| Compound | Symmetry | Case | Method | Remark | F-F distance (in the most stable configuration found) [Å] |
|---|---|---|---|---|---|
| Cu (copper) | No. 225 | F-F pair (F on Cu's site), 108-site supercell | r2SCAN | the two sharing one site, which wasn't tried, may be lower | 2.45 |